Calculated properties

Task: estimate the r2SCAN meta-GGA result for an As-for-Ga substitution in GaP (net charge +2 e) (remark: metastable, as the same atoms form a lower defect).
Answer: avg. Bader charge (4 P sites, 2.4 Å from defect center) -0.56 e and avg. Bader charge (11 Ga sites, 3.9 Å from defect center) 0.80 e